Simulation summary

tetragonal SrTiO3(001), SrO-ended, hydroxylated and restructured, bearing OH bridged between two Sr as well as lattice OH, with 6.6 OH nm⁻² replaced by Cl, reaction OH(surface) + HCl(g) → Cl(surface) + H2O(g), 1.21 nm² cell
functional: rev-vdW-DF2//r2SCAN+rVV10
remark: not checked against measurements; a rebuilt layer, which a real surface needn't reach
mean reaction energy (from zero up to this coverage): -0.66 eV
mean reaction energy (from 5.0 per nm² up to this coverage): -0.44 eV

initially bare Au(111), after adsorbing 27.5 F per nm², reaction HF(g) → F(surface) + 1/2 H2(g), 0.87 nm² cell
functional: rev-vdW-DF2//r2SCAN+rVV10
remark: r2SCAN+rVV10 missed its lab check; a rebuilt layer, which a real surface needn't reach
mean reaction energy (from zero up to this coverage): 1.20 eV